Mo_Al substitution at the Σ3 (112)[11̄0] STGB in CsCl-type RuAl, 1.15 solute atoms/nm² by r2SCAN meta-GGA (remark: not checked against measurements) -> segregation energy at the most favourable site relative to the corresponding bulk RuAl site, negative if bound -0.44 eV